Formula; Space group; System; Theory; Remark; Valence band maximum below the vacuum level [eV]
Rb2SbF5; Cmcm; (001) surface, 16.9 Å film; r²SCAN+D4; -; 6.4
In₅S₇; C2/m; (110) facet, 7.2 Å film; DFT (PBEsol); -; 5.1
KAuC₂; P4/mmm; (110) facet, 14.9 Å film; DFT (PBEsol); -; 4.9
Ge2Si; Cmc21; (110) surface, 11.8 Å film, hydrogen-capped; HSE06 hybrid DFT; -; 4.8
K₂TlBr₃; Immm; (001) facet, 7.0 Å film; HSE06 hybrid DFT; -; 5.4
Cu₂CrSe₄; P4̄2m; freestanding sheet, 2 layers; rev-vdW-DF2; -; 5.1
ordered AlP₀.₄Sb₀.₆; Imm2; (100) facet, 4.2 Å film; HSE06 hybrid DFT; -; 5.9
In₂GaP₂Sb; Cm; (010) facet, 6.3 Å film; HSE06 hybrid DFT; -; 5.3
MgCdSSe; Pmn21; (110) surface, 10.8 Å film; DFT-LDA; -; 6.2
MgGa₂GeO₆; C2/c; (100) facet, 8.3 Å film; HSEsol; -; 8.5
PtPd₂Te₃Se₃; -; freestanding sheet; HSE06 hybrid DFT; doubtful; 5.0
WMo₂S₄Te₂; Cm; freestanding sheet, 1 layer; HSE06+D3; -; 5.6